At the HSEsol level, an orthorhombic barium vanadium sulfide(010) slab (t_film = 5.7 Å) shows a maximum atom-resolved spin moment of 1.175 μ_B.
According to r²SCAN+SOC, InRuNb6 (space group Pm-3) has a DOS near EF (about ±0.4 eV) of 0.727 states/eV per atom.
According to MS-PBEl, Ti2NbAl3 (space group Cmmm) has a theoretical Eg of 0.00 eV.
According to MACE-MPA-0 (machine-learned potential), the (100) face of sodium iodate (NaIO3) (space group Pnma) (t_film = 12.8 Å) has a surface energy per unit area of 0.34 J m⁻².
According to r²SCAN, a Li atom occupying a Na lattice site in InCa3Na3P4 (space group P6_3mc) (site fraction 1/12) has a cell parameter a of 9.360 Å, a lattice constant c of 7.098 Å, a doped-site bond distance d_avg, averaged over the 6 nearest neighbours of 2.965 Å and a relative variation of the volume per atom of -0.858 %.
At the SevenNet-l3i5 (machine-learned potential) level, an Al5Co6Nb(010) slab (space group Cmmm) (t_film = 12.2 Å) shows a surface energy per unit area of 1.80 J m⁻².
According to HSE06, Pb at a substitutional site in silver (Ag) (site fraction 1/27) (remark: doubtful) has a DOS near EF (about ±0.4 eV) of 0.246 states/eV per atom.
According to HSE06, an Au atom occupying a P lattice site (site 4 of 5) in beryllium diphosphide (BeP2) (space group C2/c) (site fraction 1/32) has a theoretical maximum bandgap in the neighbourhood of the Fermi energy of 1.249 eV and a theoretical energy gap between occupied and unoccupied states of 1.249 eV.